Within r2SCAN meta-GGA, UIrGe2 in Immm, orthorhombic is found to have a Fermi-level DOS projected onto U 6d orbitals (per eV per U atom) of 0.33, a Fermi-level DOS projected onto U 5f orbitals (per eV per U atom) of 1.30, a Fermi-level DOS projected onto Ir 5d orbitals (per eV per Ir atom) of 0.32, a Fermi-level DOS projected onto Ge 4s orbitals (per eV per Ge atom) of 0.020 and a Fermi-level DOS projected onto Ge 4p orbitals (per eV per Ge atom) of 0.17. When RbNiF3 (6H hexagonal perovskite, P63/mmc) is measured, the saturation moment per atom is 0.152 μB (4.2 K). Within r2SCAN+U, cubic RbNiF3 in Pm-3m is found to have a net magnetic moment μ of 0.00 μB per atom. Within r2SCAN+rVV10, neptunium-237 Mössbauer spectra of Cs3NaNp2S6 in C2/m, monoclinic is found to have a δIS (Np, rel. to NpAl2) of -3 mm/s. NaAuP2 in C2/c, monoclinic was studied in r2SCAN meta-GGA, where its effective electron mass at 3° to the [101] direction equals 0.25 m0, its effective electron mass at 3° to the [10−1] direction equals 0.42 m0 and its effective electron mass in the b direction equals 0.55 m0.